Simulation summary

Formula	Space group	Case	Functional	Remark	Result
PdHf2	#227	r2SCAN structure	r²SCAN + Boltzmann transport with a constant relaxation time	this method missed its lab check on Hall coefficients for a constant mean free path; it has a gap, or nearly one, in some functional, so may be no metal	ordinary Hall effect (OHE) coefficient at 295 K (weak field, negative for electrons) 7.81 ×10⁻¹⁰ m³/C
TlMgY	#189	r2SCAN structure	r²SCAN + Boltzmann transport with a constant mean free path	this method missed its lab check; the mean Hall coefficient's sign depends on the scattering that is assumed; the bands' parts of the mean Hall coefficient nearly cancel, so unequal scattering could change even its sign; so anisotropic that a polycrystal's value can lie far from the mean	ordinary low-field Hall coefficient RH for B ∥ a at 295 K (negative for electrons) -72.5 ×10⁻¹⁰ m³/C; initial slope dρ_H/dB of the ordinary Hall resistivity at 295 K for B ∥ c (negative if electron-like) 125 ×10⁻¹⁰ m³/C; ordinary Hall effect (OHE) coefficient averaged over orientations at 295 K (weak field, negative for electrons) -6.51 ×10⁻¹⁰ m³/C
fluorite-type PtGa2	Fm-3m	r2SCAN structure	HSE06 + Boltzmann transport with a constant relaxation time	the same calculation in r2SCAN missed its lab check on Hall coefficients for a constant mean free path	ordinary Hall effect (OHE) coefficient at 295 K (weak field, negative for electrons) 1.15 ×10⁻¹⁰ m³/C
PtCaSb	#62	r2SCAN structure, axes b < a < c	LAK + Boltzmann transport with a constant mean free path	the same calculation in r2SCAN missed its lab check; a component's sign depends on the scattering that is assumed; so anisotropic that a polycrystal's value can lie far from the mean	ordinary low-field Hall coefficient RH for B ∥ a at 295 K (negative for electrons) 5.80 ×10⁻¹⁰ m³/C; low-field ordinary Hall constant at 295 K for a field applied along the b direction (positive if hole-like) -2.56 ×10⁻¹⁰ m³/C; initial slope dρ_H/dB of the ordinary Hall resistivity at 295 K for B ∥ c (negative if electron-like) 3.58 ×10⁻¹⁰ m³/C; ordinary Hall effect (OHE) coefficient averaged over orientations at 295 K (weak field, negative for electrons) 2.27 ×10⁻¹⁰ m³/C